Computed values

Q: What does the Boltzmann equation for a metal (r²SCAN, scaled by Ziman's formula, with PBEsol's spin-orbit correction) give for LaTh3N4 (space group No. 65)?
A: The Ziman resistivity ρe-ph at T = 77 K (r²SCAN plus SOC correction, if any) is 3.01 μΩ-cm.

Q: What does the Boltzmann equation for a metal (r²SCAN, scaled by Ziman's formula, with PBEsol's spin-orbit correction) give for LiPt3Be2 (space group No. 123) (spin-orbit: if heavy)?
A: The Ziman resistivity ρe-ph at T = 77 K (r²SCAN plus SOC correction, if any) is 0.45 μΩ-cm.

Q: What does the Boltzmann equation for a metal (r²SCAN, scaled by Ziman's formula, with PBEsol's spin-orbit correction) give for Na3In2Sn (space group No. 11)?
A: The Ziman resistivity ρe-ph at T = 77 K (r²SCAN plus SOC correction, if any) is 9.89 μΩ-cm.

Q: What does the Boltzmann equation for a metal (r²SCAN, scaled by Ziman's formula, with PBEsol's spin-orbit correction) give for CaHf3N4 (space group Pm-3m) (spin-orbit: if heavy)?
A: The Ziman resistivity ρe-ph at T = 77 K (r²SCAN plus SOC correction, if any) is 2.18 μΩ-cm.

Task: estimate the the Boltzmann equation for a metal (r²SCAN, scaled by Ziman's formula, with PBEsol's spin-orbit correction) result for Zr5As2Te4 (space group No. 166).
Answer: Ziman resistivity ρe-ph at T = 77 K (r²SCAN plus SOC correction, if any) 22.92 μΩ-cm

Task: estimate the the Boltzmann equation for a metal (r²SCAN, scaled by Ziman's formula, with PBEsol's spin-orbit correction) result for Pt3Cu4Ag (space group No. 47) (spin-orbit: if heavy).
Answer: Ziman resistivity ρe-ph at T = 77 K (r²SCAN plus SOC correction, if any) 1.85 μΩ-cm

Task: estimate the the Boltzmann equation for a metal (r²SCAN, scaled by Ziman's formula, with PBEsol's spin-orbit correction) result for Ag2CuSbTe4 (space group No. 121).
Answer: Ziman resistivity ρe-ph at T = 77 K (r²SCAN plus SOC correction, if any) 30.19 μΩ-cm

Q: What does the Boltzmann equation for a metal (r²SCAN, scaled by Ziman's formula, with PBEsol's spin-orbit correction) give for TaNi6In (space group No. 123)?
A: The Ziman resistivity ρe-ph at T = 77 K (r²SCAN plus SOC correction, if any) is 2.09 μΩ-cm.

Task: estimate the the Boltzmann equation for a metal (r²SCAN, scaled by Ziman's formula, with PBEsol's spin-orbit correction) result for W2CoB2 (space group No. 71).
Answer: Ziman resistivity ρe-ph at T = 77 K (r²SCAN plus SOC correction, if any) 2.01 μΩ-cm

Task: estimate the the Boltzmann equation for a metal (r²SCAN, scaled by Ziman's formula, with PBEsol's spin-orbit correction) result for Ti2Ta2C3 (space group No. 12).
Answer: Ziman resistivity ρe-ph at T = 77 K (r²SCAN plus SOC correction, if any) 2.76 μΩ-cm

Q: What does the Boltzmann equation for a metal (r²SCAN, scaled by Ziman's formula, with PBEsol's spin-orbit correction) give for BiTeSe4 (space group No. 10)?
A: The Ziman resistivity ρe-ph at T = 77 K (r²SCAN plus SOC correction, if any) is 29.61 μΩ-cm.

Task: estimate the the Boltzmann equation for a metal (r²SCAN, scaled by Ziman's formula, with PBEsol's spin-orbit correction) result for YPdSn (space group Pnma).
Answer: Ziman resistivity ρe-ph at T = 77 K (r²SCAN plus SOC correction, if any) 7.11 μΩ-cm

Q: What does the Boltzmann equation for a metal (r²SCAN, scaled by Ziman's formula, with PBEsol's spin-orbit correction) give for Sc5GeTe4 (space group No. 87)?
A: The Ziman resistivity ρe-ph at T = 77 K (r²SCAN plus SOC correction, if any) is 6.86 μΩ-cm.

Q: What does the Boltzmann equation for a metal (r²SCAN, scaled by Ziman's formula, with PBEsol's spin-orbit correction) give for Sc4SnN3 (space group No. 194)?
A: The Ziman resistivity ρe-ph at T = 77 K (r²SCAN plus SOC correction, if any) is 1.56 μΩ-cm.

Task: estimate the the Boltzmann equation for a metal (r²SCAN, scaled by Ziman's formula, with PBEsol's spin-orbit correction) result for TaAlGe (space group Fdd2).
Answer: Ziman resistivity ρe-ph at T = 77 K (r²SCAN plus SOC correction, if any) 2.93 μΩ-cm

Q: What does the Boltzmann equation for a metal (r²SCAN, scaled by Ziman's formula, with PBEsol's spin-orbit correction) give for HfGe (space group No. 62)?
A: The Ziman resistivity ρe-ph at T = 77 K (r²SCAN plus SOC correction, if any) is 7.36 μΩ-cm.